First-principles data

magnesium-doped ZrO2 in the polar Pca2_1 phase, Mg on 3.12% of cation sites with compensating V_O on 1.56% of O sites, on a (001) polar-phase template at +1% epitaxial strain, in its own energetically favored orientation, one Zr31MgO63 quasirandom configuration; r²SCAN+rVV10 (remark: not checked against measurements); energy relative to the polar Pca21 film: -5.3 meV per formula unit
tetragonal (P42/nmc) HfO2 with Ba on 3.12% of the cation sites and compensating vacancies on 1.56% of the O sites, clamped to the polar phase's (111) plane at -3% biaxial strain, in its own lowest orientation, one quasi-random Hf31BaO63 cell; HSE06 on r²SCAN+rVV10 geometries (remark: the same calculation in r2SCAN+rVV10 missed its lab check; the tetragonal cell is distorted, and is tetragonal only on average); energy relative to the polar Pca21 film: -3.7 meV per formula unit